First-principles data

1. titanium dioxide (TiO2) (space group Pnma, #62), (001) biaxial strain, ε = -1.5%: LDA hole mass (harmonic mean over directions) 2.598 m_e [observed: unstrained TiO2 (anatase, I41/amd): hole mass = 0.8 m_e]
2. Hf1 O8 Ti3 (space group Immm, #71): AM05 hole mass (harmonic mean over directions) 2.311 m_e
3. Pt2 S8 Sn1 Ti1 (space group C2/m, #12), (001) biaxial strain, ε = +1.2%: GFN1-xTB (tight binding) (remark: doubtful: it relaxed to a cell whose proportions differ from the given one's by over 8%) hole mass (harmonic mean over directions) 0.747 m_e, energy relative to the unstrained cell 1.131 meV/atom, mean in-plane stress, positive in tension 0.783 GPa
4. Mo1 O6 W1 (space group Amm2, #38), [010] axis strained uniaxially by +3%: LDA (remark: doubtful) hole mass (harmonic mean over directions) 1.570 m_e
5. AlB3N4 (space group Imm2), at 2 GPa: PBE+D3 (remark: doubtful) hole mass (harmonic mean over directions) 1.131 m_e
6. erniggliite (Tl2As2SnS6), [0001] axis strained uniaxially by +1.5%: PBE hole mass (harmonic mean over directions) 1.310 m_e, energy relative to the unstrained cell 0.264 meV/atom, uniaxial stress, positive in tension 0.256 GPa
7. HZO (HfZrO4) (space group Pc, #7): PBE (remark: doubtful) hole mass (harmonic mean over directions) 2.474 m_e
8. Al4Te2SeS (space group P3m1), on the lattice of Ga4Te2SeS: LDA hole mass (harmonic mean over directions) 0.296 m_e